Simulation summary

RPBE//rev-vdW-DF2 gives the reaction CoCl2(g) + CH3OH(g) → Co(s) + HCHO(g) + 2 HCl(g) (remark: this method missed its lab check, putting depositions too far uphill) an electronic energy of reaction of 0.15 eV, a reaction free energy at 200 °C with each gas at 1 bar of -0.54 eV, a reaction free energy at 300 °C with each gas at 1 bar of -0.63 eV and a reaction free energy at 400 °C with each gas at 1 bar of -0.72 eV.

rev-vdW-DF2 predicts that the surface reaction CH3F(a) → CH3(a) + F(a) on the Si termination of hexagonal MoSi2(10-11) (remark: this method missed its lab check) has a forward activation barrier from the adsorbed reactant of 0.73 eV and a saddle-point energy with respect to the gaseous reactant of 0.49 eV.

scalar-relativistic LDA predicts that an isolated pair of neutral Cl and Pb atoms (lowest electronic state found, head-on collision, by centre-of-mass energy) (remark: not checked against measurements) has a distance of closest approach r_0 at E = 300 eV of 0.863 Å, a distance of closest approach r_0 at E = 1000 eV of 0.623 Å and a distance of closest approach r_0 at E = 3000 eV of 0.4348 Å.

DFT-r2SCAN gives an O atom (bonded to 2 In and 1 Zn; 2.53 Å from the defect) at interstitial H (charge -1; as H on metal; nearest metals In at 1.9 Å, In at 2.1 Å, In at 2.8 Å, In at 2.8 Å and Zn at 2.9 Å) in amorphous InGaZnO4 of low density (4.75 g/cm³) (remark: such values missed their lab check; a learned potential made the glass; the structure isn't a minimum in HSE06; usually not the lowest form at this charge) a ¹⁷O quadrupolar coupling constant C_Q of 5.16 MHz and an EFG asymmetry parameter η of 0.40.

HSE06 on r²SCAN geometries gives bulk ZnO (P63mc) in which titanium occupies 6.25% of the zinc positions (impurity density 2.6×10²¹ cm⁻³) (periodic charge-neutral doping, pristine r2SCAN lattice constants, SOC not included) (remark: not checked against measurements) a Ti character at the bottom of the conduction band of 1.7 % and a conduction-band-edge spin splitting ΔE_c (minority − majority) of 0.105 eV.

r²SCAN+rVV10 predicts that bilayer HfS2 in antiparallel alignment as it slides from the AbC AcB to the AbC BaC configuration (out-of-plane pressure of 2 GPa, stacking labeled bottom to top, anions in uppercase) (remark: not checked against measurements) has an in-plane lattice constant held at the single-layer value of 3.627 Å, a change in the electrostatic potential step (top vacuum minus bottom vacuum) of -71.0 mV, a switchable 2D polarization (half the absolute change in out-of-plane dipole moment per unit area) of 0.314 pC/m, a potential energy barrier for sliding one layer over the other of 22.85 meV per unit cell, an areal sliding energy barrier of 2.005 meV Å⁻² and an interlayer shear strength of 479 MPa.

DFT-r2SCAN predicts that an O atom (neighbours Ga at 1.82 Å (which has 3 O), Ga at 1.87 Å (4 O), Ga at 1.98 Å (4 O); 2.84 Å from the defect) at an O vacancy holding one H (charge +1; as H on metal; the missing O was bonded to 2 Ga and 1 Zn; nearest metals Ga at 2.0 Å, Ga at 2.0 Å, Zn at 2.9 Å, Ga at 3.2 Å and Ga at 3.3 Å) in a-In–Ga–Zn–O with cation ratio In:Ga:Zn = 1:3:2 (remark: not checked against measurements; a learned potential made the glass; without the cell's charged background, about 0.2 eV higher per unit of positive charge; with the core hole its sign may differ) has an O 1s XPS binding energy shift (initial-state approximation) referenced to the mean of all O sites in the defect-free film of 0.51 eV and an initial-state ΔBE(O 1s) vs. the same atom without the defect of 0.53 eV.

rev-vdW-DF2//r²SCAN+rVV10 gives the ligand transfer F* + SiCl4 → Cl* + SiFCl3, which hands Cl to a top Al atom (originally bonded to 5 F) on AlF3 in the amorphous phase (in-plane supercell area: 1.39 nm2) (remark: not checked against measurements; one site of one small amorphous model) an E_ads before reaction (negative = bound) of -0.58 eV, a reaction energy from the separated reactants to the separated products of -0.16 eV, a ΔE from separated reactants to adsorbed products, prior to desorption of -0.52 eV and a desorption energy of the product molecule of 0.37 eV.

r²SCAN+rVV10//rev-vdW-DF2 predicts that the reaction CH2C(O)O* + O* → CHC(O)O* + OH* on Mo(110) (remark: the same calculation in rev-vdW-DF2 missed its lab check) has an activation energy E_a (reference: reactants adsorbed separately) of 1.69 eV.

DFT-PBEsol predicts that Ni2LuGe2 (I4/mmm, No. 139) has a cell length a of 3.9609 Å and a c-axis lattice parameter of 9.6825 Å.

transition-state theory on RPBE//r²SCAN+rVV10 predicts that the reaction O-Sn(NMe2)3* + OH → O-Sn(NMe2)2(OH)* + NMe2 (ligand's substitution by a radical; following O-H* + Sn(NMe2)4 → O-Sn(NMe2)3* + HNMe2; the grafted Sn is bonded to one O of the surface) on α-cristobalite SiO2(101) with 4.9 Q3 silanols (single Si-OH) per nm² (1.63 nm² simulation cell) (remark: not checked against measurements; an electron probably moves on adsorption; the products lie above the transition state; the saddle may be that of another motion; the surface has already gained unpaired spins) has a log10 of the rate coefficient in s⁻¹ for crossing the barrier out of the adsorbed state at 100 °C of 11.2, a log10 of the rate coefficient in s⁻¹ for crossing the barrier out of the adsorbed state at 200 °C of 11.5, a log10 of the rate coefficient in s⁻¹ for crossing the barrier out of the adsorbed state at 300 °C of 11.7 and a log10 of the rate coefficient in s⁻¹ for crossing the barrier out of the adsorbed state at 400 °C of 11.8.

HSE06 on r²SCAN+rVV10 geometries predicts that a freestanding (100)-oriented antipolar Pbca HfO2 thin film with a thickness of 6 cation layers (indices w.r.t. 10.0×5.2×5.0 Å cell, O swapped for 2 F on both sides, 2× per side per 26 Å²) (remark: not checked against measurements; the k-mesh can miss a band edge) has an ionisation energy I (mean of top and bottom faces) of 8.37 eV, a χ (mean of both faces) of 2.56 eV and a computed VBM–CBM gap (counting any surface states) of 5.81 eV.